Task: estimate the r2SCAN ΔSCF on r2SCAN+rVV10 geometries result for a surface In atom (bonded to 4 O, and to Cl of the adsorbate; 1.2 Å below the adsorbate-free surface's top heavy atom) beside intact adsorbed MoO2Cl2 on bare a-InGaZnO<sub>4</sub> (coverage 0.86 per nm²) (remark: its lab check passed, but had no case like this; one small patch, and a learned potential made the glass; partly dissociated, with a bond stretched by over 18%; its calibration, in a metal, may not carry over; at best metastable, as a reacted form is lower).
Answer: In 3d5/2 XPS binding energy referred to the vacuum level of the surface before adsorption and calibrated to a single measured peak 450.83 eV

Task: estimate the PBEsol ΔSCF on r2SCAN+rVV10 geometries result for a surface In atom (bonded to 5 O, and to S of the adsorbate; 1.4 Å below the adsorbate-free surface's top heavy atom; one of 2 alike) beside the adsorbed product of the step OH* + EtSH → SEt* + H2O on hydroxylated bixbyite In<sub>2</sub>O<sub>3</sub>(111) surface with 3.4 bridging OH groups per nm² (coverage 0.56 per nm²) (remark: its lab check passed, but had no case like this; its calibration, in a metal, may not carry over; the product may have lower forms).
Answer: In 3d5/2 XPS binding energy referred to the vacuum level of the surface before adsorption and calibrated to a single measured peak 448.32 eV